Simulation summary

When Rh substituting for Al at the Σ3 (112)[11̄0] symmetric tilt grain boundary in RhAl with the CsCl structure (a single antisite in a boundary cell of area 0.87 nm²) is calculated with RPBE (remark: not checked against measurements), the Rice-Wang change in the work of separation per antisite atom (negative if embrittling) (antisite atom at its most stable site on either fracture surface) is 0.43 eV. We ran r²SCAN+rVV10 on CF₂ adsorbate on a free graphene layer (not dissociated, surface concentration 0.77E14 cm-2) and found that its net Bader charge on the adsorbate is -0.03 e and its work function change on adsorption is 0.06 eV. We ran RPBE//rev-vdW-DF2 on Mo(110) with adsorbed ZnBr (remark: the same calculation in rev-vdW-DF2 missed its lab check) and found that its formation energy (against Zn(s), HBr(g) and H2(g)) is -1.72 eV. We ran DD-r²SCAN on a Sn substitutional on Hf complexed with an O vacancy (Sn(Hf)–V(O)) in monoclinic hafnium dioxide (3-coordinate O site, mean O–Hf bond length 2.08 Å, spin-only moments 0 μB (charge 0) and 1 μB (charge -1)) and found that its mass-weighted displacement ΔQ between the charge states (0/-1) is 3.59 amu^½ Å and its largest displacement of an atom between the charge states (0/-1) is 0.37 Å. We ran r²SCAN+rVV10 on a shorted capacitor of wurtzite AlN (0001) between Al(110) electrodes (8 cation planes thick, fcc Al strained to fit the film, abrupt single-domain model, at the interface that the polarization points away from) (remark: not checked against measurements) and found that its areal density of contacts from the film's N to the electrode's Al is 12.0 per nm², its shortest length of contacts from the film's N to the electrode's Al is 1.92 Å, its mean length of contacts from the film's N to the electrode's Al is 2.00 Å, its areal density of contacts from the film's Al to the electrode's Al is 7.2 per nm², its shortest length of contacts from the film's Al to the electrode's Al is 2.54 Å and its mean length of contacts from the film's Al to the electrode's Al is 2.75 Å. We ran r²SCAN-D4//ωB97X-D3(BJ) on the gas-phase dissociative electron attachment e⁻ + SnMe(OMe)2 → Sn(OMe)2 + CH3⁻ (remark: not checked against measurements) and found that its thermochemical threshold energy at 0 K is 0.87 eV. We ran PBEsol on O at the Ir/TiN coincidence phase boundary with (111) planes facing each other and N-terminated TiN (solute coverage 1 atom per 1.02 nm², 16:13 coincidence cell, 13.9° rotation, TiN strained 0.8% and 0.8%) (remark: not checked against measurements; an idealized interface, with no sites tried inside the TiN) and found that its segregation energy from a substitutional site in bulk Ir (negative if bound) (most stable site) is -2.46 eV. We ran rev-vdW-DF2//r²SCAN+rVV10 on (cyclopentadienyl)tris(dimethylamido)hafnium adsorbed on a full inhibitor layer of benzenethiol (bound by PhSH → C6H5* + S* + ½ H2; 1.9 per nm²) on bare Ru(0001) surface (supercell area of 1.57 nm²) (remark: not checked against measurements) and found that its molecular adsorption energy (negative if bound) is -0.80 eV. We ran r2SCAN on an O atom (neighbours In at 2.07 Å (which has 4 O), In at 2.08 Å (5 O), In at 2.10 Å (6 O); 3.32 Å from the defect) at an O vacancy (charge +1; the missing O was bonded to 3 In; nearest metals In at 2.1 Å, In at 2.1 Å, In at 2.5 Å, Zn at 2.9 Å and In at 3.3 Å) in amorphous oxide with a metal composition of In:Ga:Zn = 4:2:3 (remark: not checked against measurements; a learned potential made the glass; it may ionize in a larger cell; this form is never the stable one in HSE06) and found that its isotropic ¹⁷O hyperfine coupling is -65.6 MHz, its principal ¹⁷O hyperfine value (smallest in size) is -55.6 MHz, its principal ¹⁷O hyperfine value (middle in size) is -55.9 MHz and its principal ¹⁷O hyperfine value (largest in size) is -85.3 MHz. When an O atom (bonded to 2 In and 2 Ga at 1.89 to 2.23 Å) in In-Ga-O in the amorphous phase (In:Ga at. ratio 2:1) (quenched sample no. 2, free of defects) is calculated with LAK on r²SCAN geometries (remark: such values missed their lab check; a learned potential made the glass), the quadrupole coupling C_Q of ¹⁷O is -1.44 MHz. When a Cl atom (in Cl3OW; bonded to W, and to Ir of the surface; Cl-W 2.37 Å, Cl-surface Ir 2.45 Å) of reacted WOCl4 (split into Cl3OW (on Ir) and Cl (on Ir)) on pristine Ir(111) (coverage 0.98 × 10¹⁴ cm⁻²) is calculated with r²SCAN ΔSCF on r²SCAN+rVV10 geometries (remark: not checked against measurements; other products may be lower), the core-level Cl 2p3/2 binding-energy shift (relative to Cl bonded to W in gaseous WOCl4, after adding the adsorbate-free surface's work function) is -1.59 eV, the initial-state part of the Cl 2p3/2 shift (relative to Cl bonded to W in gaseous WOCl4, after adding the adsorbate-free surface's work function) is 0.99 eV and the final-state (screening) part of the Cl 2p3/2 shift (relative to Cl bonded to W in gaseous WOCl4, after adding the adsorbate-free surface's work function) is -2.58 eV. When the 12 O atoms (those within 4 Å of the defect) at an O vacancy holding one H (charge +1; as H on metal; the missing O was bonded to 2 In and 2 Zn; nearest metals Zn at 1.9 Å, In at 2.0 Å, In at 2.2 Å, Zn at 2.4 Å and Zn at 3.0 Å) in amorphous In-Ga-Zn oxide (In:Ga:Zn = 5:1:6) is calculated with r2SCAN (remark: not checked against measurements; a learned potential made the glass; without the cell's charged background, about 0.2 eV higher per unit of positive charge), the mean initial-state O 1s binding-energy shift (relative to the same atoms without the defect) is 0.12 eV. We ran r2SCAN on a Ca substitutional on Mg (Ca(Mg)) in magnesia in Fm3̄m, no. 225 (zero net charge) and found that its displacement of Ca from the lattice site is 0.00 Å. We ran HSE06 on a silicon vacancy close to the Si(001)/Si₄O₅N₂ interface (depth 1.8 Å in Si (interface 2), site coordinated by 4 Si) (remark: one site in one model; one charge is only metastable; includes a wider rearrangement of the stack; not converged with the cell's size; this method missed its lab check) and found that its transition level above valence band of amorphous Si4O5N2 (+1/0) is 2.03 eV, its transition level below conduction band of amorphous Si4O5N2 (+1/0) is 3.97 eV, its transition level above valence band of Si (-1/-2) is 1.25 eV, its transition level below conduction band of Si (-1/-2) is -0.12 eV, its transition level above valence band of amorphous Si4O5N2 (-1/-2) is 3.46 eV and its transition level below conduction band of amorphous Si4O5N2 (-1/-2) is 2.54 eV. We ran HSE06 (partly with r²SCAN force constants) + T-matrix and Boltzmann transport on a H substitutional on As (H(As)) in cubic boron monoarsenide in F4̄3m, no. 216 (q = -1, S = 1/2, H relaxed off-site, no electron-phonon scattering, defect density 1e20 cm⁻³) (remark: the same calculation in r2SCAN missed its lab check on dopants that give free carriers; leaves out scattering by the defect's spin or reorientation) and found that its lattice thermal conductivity at 200 K is 146 W/(m K), its lattice thermal conductivity at 400 K is 90.7 W/(m K) and its lattice thermal conductivity at 600 K is 73.1 W/(m K). We ran ωB97M-V/SMD//B3LYP-D4 on the aqueous cleavage of the Si-N bond of Si(NH2)2(OH)-NHSiH3 (a cluster model of silicon nitride) by acetic acid (explicit solvation by 3 further H2O, 1 mol dm⁻³ etchant, by an associative mechanism) (remark: this method missed its lab check; the change with temperature is unreliable; probably overstates the barrier, as another protonated group would leave first; ωB97M-V's Si-N barriers are far below those from measured etch rates) and found that its Gibbs energy barrier at 80 °C (largest rise from the reactants or any minimum reached first) is 59.4 kJ/mol and its log10 of the Eyring rate per bond in s⁻¹ (80 °C, 1 mol/L of etchant) is 4.1. We ran LDA on r²SCAN+rVV10 geometries on a shorted capacitor of polar (Pca21) HfO2 (001) between Al(111) electrodes (8 cation planes thick, fcc Al strained to fit the film, abrupt single-domain model, polarization counted from cubic fluorite) (remark: the same calculation in r2SCAN+rVV10 missed its lab check; the electrode is strained by up to 7.3%; includes any change in the interface's bonding) and found that its change in the electron barrier on polarization switching (pointing away from the electrode minus toward it) is -0.06 eV. When Si-doped tetragonal Hf₀.₅Zr₀.₅O₂ (P42/nmc) with 6.25% of the cation sites substituted (Hf₁₅Zr₁₅Si₂O₆₄ SQS supercell, one configuration, matched to the polar phase's (111) plane at +3% biaxial strain, own lowest-energy orientation) is calculated with r²SCAN+rVV10 (remark: the tetragonal cell is distorted, and is tetragonal only on average), the mean Bader charge of Si is 3.31 e, the mean Bader charge of Hf is 2.73 e, the mean Bader charge of Zr is 2.70 e and the mean Bader charge of O is -1.38 e. When the band of the Ge-H stretch of GeH bonded to three Ge (one mode per cell) at the reacting site before the step PH3(g) → PH2* + H* (at two bonded surface atoms (bare Ge and bare Ge)) on otherwise H-passivated (110) surface of Ge (simulation cell of 1.4 nm²) is calculated with PBEsol, the harmonic wavenumber is 1958 cm-1. We ran r²SCAN-D4//ωB97X-D3(BJ) on the gas-phase dissociative electron attachment e⁻ + NEtMe2 → (CH3)2NCHCH3 + H⁻ (parent molecule: ethyldimethylamine) (remark: not checked against measurements) and found that its thermochemical threshold energy at 0 K is 2.96 eV. When PtAg3 in Pm-3m is calculated with TASK (remark: not checked against measurements), the product ρλ of resistivity and mean free path (constant mean free path) is 10.7 ×10⁻¹⁶ Ω m². We ran r²SCAN+rVV10 on polar orthorhombic Hf₀.₅Zr₀.₅O₂ (space group Pca2₁) (Hf₁₆Zr₁₆O₆₄ SQS supercell, one configuration, matched to the polar phase's (001) plane at -2% biaxial strain, own lowest-energy orientation) (remark: not checked against measurements) and found that its calculated band gap is 4.5 eV. We ran HSE06 on r²SCAN geometries on an In atom (bonded to 7 O at 2.09 to 2.53 Å) in amorphous In-Ga oxide (In:Ga = 1:1) (defect-free, quenched sample 4) (remark: such values missed their lab check, which had only other elements; a learned potential made the glass) and found that its quadrupole coupling C_Q of ¹¹⁵In is -195 MHz. We ran transition-state theory on HSE06-D3(BJ)//r²SCAN+rVV10 on the reaction PH3 → PH2* + H* (opening one of the surface's Si-Si bonds) on Si(100)-(2×1), with one H on each dimer atom (1.18 nm² cell, gas at 10 Pa) (remark: r2SCAN+rVV10 missed its lab check on sticking probabilities) and found that its Arrhenius activation energy of the reaction from the adsorbed state (250 °C) is 1.45 eV, its log10 of the rate constant of the reaction from the adsorbed state in s⁻¹ (250 °C) is -2.5, its log10 of the reverse rate constant in s⁻¹ (250 °C) is -2.7 and its log10 of the forward rate per site in s⁻¹, ignoring the reverse reaction (250 °C) is -10.4. We ran ωB97M-V//ωB97X-D3(BJ) on gaseous SiMe3F (name: fluorotrimethylsilane) and found that its C 2p share of the orbital emptied by vertical ionization is 66 %, its Si 3p share of the orbital emptied by vertical ionization is 12 %, its H 1s share of the orbital emptied by vertical ionization is 8 %, its F 2p share of the orbital emptied by vertical ionization is 7 % and its root-mean-square radius of the orbital emptied by vertical ionization is 1.9 Å. We ran LAK on r²SCAN geometries on R3m InGaZnO₄ with Al substituted for 4% of the Ga atoms (4.9×10²⁰ cm⁻³) (crystal with separate Ga and Zn layers, neutral dopants in a periodic supercell, undoped r2SCAN lattice parameters, without SOC) (remark: not checked against measurements) and found that its calculated band gap of the undoped host is 1.980 eV and its calculated gap between the doped cell's filled and empty bands (at the sampled k-points) is 1.999 eV. When CH₄ adsorbed at the a-Si₃N₄ surface with 4.3 nm⁻² NH₂ and 4.3 nm⁻² NH (not dissociated, surface concentration 0.86E14 cm-2) is calculated with HSE06-D3//r²SCAN+rVV10 (remark: not checked against measurements; one small patch, and a learned potential made the glass; the surface is metastable, as it has a lower form), the adsorption energy (negative if bound) is -0.22 eV. When the aqueous cleavage of the Si-H bond of SiH(SiH3)2-H (a cluster model of silicon) by water (helped by ethylenediamine) (3 further explicit waters, etchant at 1 mol/L, associative path) is calculated with r²SCAN-D4/SMD//B3LYP-D4 (remark: this method missed its lab check), the Gibbs energy of the reactant complex relative to the separated reactants (25 °C) is 29.4 kJ/mol, the Gibbs energy of the first transition state relative to the separated reactants (Si-O forms, 25 °C) is 64.2 kJ/mol, the Gibbs energy of the intermediate relative to the separated reactants (adduct, 25 °C) is 56.7 kJ/mol, the Gibbs energy of the second transition state relative to the separated reactants (Si-H breaks and H transfer, 25 °C) is 67.9 kJ/mol and the Gibbs energy of the product complex relative to the separated reactants (25 °C) is -41.6 kJ/mol. When the reaction O-Hf(OMe)3* + H → O-Hf(OMe)2* + MeOH (ligand's removal by a hydrogen atom; following O-H* + Hf(OMe)4 → O-Hf(OMe)3* + MeOH; the grafted Hf is bonded to one O and one OH of the surface) on α-cristobalite SiO2(101) with 4.9 single silanols per nm² (1.63 nm² cell) is calculated with r²SCAN+rVV10, the zero-point correction to the activation barrier (from the adsorbed state) is 0.02 eV, the zero-point correction to the transition-state energy (relative to the separated reactants) is 0.10 eV, the zero-point correction to the adsorption energy before reaction is 0.08 eV and the zero-point correction to the reaction energy (from the separated reactants to the separated products) is 0.24 eV. When the gas-phase insertion pathway from Ti(CH₃)Cl₃ + SiH₂ to Ti(SiH₂Cl)(CH₃)Cl₂ is calculated with transition-state theory with Eckart tunneling on r²SCAN-D4//ωB97X-D3(BJ) (remark: the same calculation in ωB97M-V missed its lab check on rates; in ωB97M-V at 300 °C it's limited by collisions, so only an upper bound; overstated, as the saddle lies below the reactants; may be far slower at low pressure), the log10 of the rate constant in cm³ molecule⁻¹ s⁻¹ (100 °C, high-pressure limit) is -9.4, the log10 of the rate constant in cm³ molecule⁻¹ s⁻¹ (200 °C, high-pressure limit) is -9.3, the log10 of the rate constant in cm³ molecule⁻¹ s⁻¹ (300 °C, high-pressure limit) is -9.3 and the log10 of the rate constant in cm³ molecule⁻¹ s⁻¹ (400 °C, high-pressure limit) is -9.2. When butanethiol adsorbed on (2×1)-reconstructed Si₀.₅Ge₀.₅(100) with each dimer atom capped by one H (lateral cell area 1.22 nm², under 10 Pa of gas) is calculated with transition-state theory on rev-vdW-DF2//r²SCAN+rVV10 (remark: not checked against measurements; one random arrangement of the alloy), the log10 of the equilibrium fractional coverage by the intact molecule, ignoring reactions (250 °C) is -9.6. When Zr on B's site in zinc-blende BP in F-43m (charge +1, Zr relaxed off the site, no free-carrier scattering) is calculated with r²SCAN + T-matrix and Boltzmann transport (remark: this method missed its lab check on dopants that give free carriers; rough, as it's largely extrapolated to long waves), the lattice thermal conductivity at 300 K (1e21 defects/cm³) is 37.8 W/(m K).